crystal, system, functional, remark, "Hf 4f7/2 binding energy (referenced to the vacuum level of the adsorbate-free surface, calibrated to one measured line) [eV]"
hydroxylated m-HfO₂(-111) with terminal and bridging OH coverages of 2.3 and 2.3 nm⁻², "surface Hf atom (bonded to 6 O, and to F of the adsorbate; 1.6 Å below the adsorbate-free surface's top heavy atom) beside intact adsorbed CF2, surface coverage 0.76 nm⁻²", r²SCAN ΔSCF on r²SCAN+rVV10 geometries, "its lab check passed, but had no case like this; its calibration, in a metal, may not carry over; at best metastable, as a reacted form is lower; a bond of the surface opens; less sure for a transition metal in a compound", 21.69